formula, symmetry, method, stiffness matrix element C44 [GPa], Poisson's ratio (Voigt–Reuss–Hill average), longitudinal sound velocity v_l (polycrystalline) [km s⁻¹], shear sound speed (polycrystalline) [km s⁻¹], θ_D from elastic constants [K], lab value
chalcopyrite cadmium germanium diarsenide, -, PET-MAD-S 1.6 (machine-learned potential), 38.86, 0.292, 4.286, 2.322, 262.9, "C44 43.2 GPa (single crystal), Poisson's ratio 0.32, longitudinal speed of sound 3.78 km/s, Debye temperature 257 K (chalcopyrite, 4.2 K, from elastic constants)"
BaCaP2, "P-6m2, hexagonal", MACE-MPA-0 (machine-learned potential), 28.76, 0.256, 4.946, 2.834, 305.9, -